First-principles data

At the r2SCAN+rVV10 level, the etch step (*O)3SiCl + HF(g) + NH3(g) → (*O)3SiF + HCl(g) + NH3(g) (HF replacing Cl, with NH3 as the proton's relay) on (101) face of low cristobalite (SiO2) bearing 4.9 Cl atoms per nm² (1.63 nm² cell) shows a ZPE correction to the activation energy from the adsorbed state of 0.07 eV, a ZPE correction to E_TS (referenced to the separated reactants) of 0.23 eV, a ZPVE correction to ΔE_coads of the two molecules in the pre-reaction state of 0.15 eV and a ZPE correction to the reaction energy (separated reactants → separated products) of -0.03 eV.
According to r2SCAN+rVV10, the reaction NMe2* + H* → HNMe2 (ligand's removal by adsorbed hydrogen; following HNMe2 → NMe2* + H*) on clean Mo(110) (1.12 nm² cell) has a zero-point energy difference between transition state and initial state of -0.01 eV and a zero-point correction to ΔE_rxn, to the separated products of 0.14 eV.
According to r2SCAN+rVV10, the reaction BH3(g) → BH2* + H* (dissociative adsorption) at the two atoms of one dimer (bare Si and bare Si) on clean Si0.5Ge0.5(001)-(2×1) surface, pseudomorphically strained to Si (−2.0% strain) (2.36 nm² cell) (remark: one random arrangement of the alloy) has a zero-point energy correction to the activation energy from the adsorbed state of -0.05 eV, a zero-point correction to E_TS, with the separated reactants as the zero of energy of 0.05 eV, a zero-point vibrational energy (ZPVE) correction to the adsorption energy of the reactant before it reacts of 0.10 eV and a ZPE correction to the reaction energy, separated reactants → product of 0.07 eV.
At the r2SCAN+rVV10 level, the reaction O-H* + AlCl3 → O-AlCl2* + HCl (first ligand exchange) on hydroxylated wurtzite ZnO(0001), OH_br density = 5.6 nm⁻² (br = bridging) (1.08 nm² cell) (remark: the polar slab has an unscreened field) shows a zero-point correction to the activation barrier (from an intermediate) of -0.14 eV, a zero-point correction to E_TS, with the separated reactants as the zero of energy of -0.04 eV and a ZPE correction to the reaction energy, separated reactants → separated products of -0.05 eV.
According to r2SCAN+rVV10, the reaction O-H* + Ta(NtBu)(NEt2)3 → O-Ta(NtBu)(NEt2)2* + HNEt2 (first ligand exchange) on amorphous InGaZnO4 with 6.9 OH per nm² (1.16 nm² cell) (remark: crowded by its periodic images; one patch of a glass that a learned potential made) has a zero-point energy correction to the activation energy from the adsorbed state of -0.05 eV and a zero-point correction to E_TS, with the separated reactants as the zero of energy of -0.04 eV.
According to r2SCAN+rVV10, the etch step (*Si)3Si(OH) + H2O(g) + H2O(g) → (*Si)2Si(OH)2 + *SiH + H2O(g) (H2O breaking the Si-Si back bond, with a second H2O as the proton's relay) on Si(111), with one H on each top Si atom (1.15 nm² cell) has a ZPE correction to the activation energy from the adsorbed state of -0.12 eV, a ZPE correction to E_TS (referenced to the separated reactants) of 0.06 eV, a ZPVE correction to ΔE_coads of the two molecules in the pre-reaction state of 0.19 eV and a ZPE correction to the reaction energy (separated reactants → separated products) of 0.01 eV.
At the r2SCAN+rVV10 level, the reaction O-SiMe3* + ZnEt2 → O-ZnEt* + SiMe3Et (inhibitor's displacement; following O-H* + SiMe3(NMe2) → O-SiMe3* + HNMe2; the grafted Si is bonded to one O of the surface) on hydroxylated α-Al2O3(0001) with 15.3 bridging OH/nm² (1.37 nm² cell) shows a zero-point energy correction to the activation energy from the adsorbed state of -0.04 eV, a zero-point correction to E_TS, with the separated reactants as the zero of energy of -0.05 eV, a zero-point vibrational energy (ZPVE) correction to the adsorption energy of the reactant before it reacts of -0.01 eV and a ZPE correction to the reaction energy, separated reactants → separated products of 0.02 eV.
At the r2SCAN+rVV10 level, the reaction 2 Sb (top layer) → Sb2(g) + a dimer vacancy (desorption of a group V dimer) at the two atoms of one dimer (bare Sb and bare Sb) on clean Si(001)-2×1, strained by −3.0% in its plane, with its top layer of Sb (2.22 nm² cell) shows a zero-point energy difference between transition state and initial state of -0.08 eV.